## bixbyite In₂O₃, Ir_In center, charge +3, spin 3/2, on the In site with 6 O at a mean 2.18 Å, about S6 symmetry, nucleus: In with 6 O at 2.12 to 2.29 Å, 6.11 Å from the atom with the most spin, mean of 6 alike
HSE06 results
remark: the isotropic part lacks core polarization
Fermi contact hyperfine parameter a of ¹¹⁵In: -2.95 MHz
anisotropic ¹¹⁵In hyperfine interaction constant b (A∥ = a + 2b): 0.14 MHz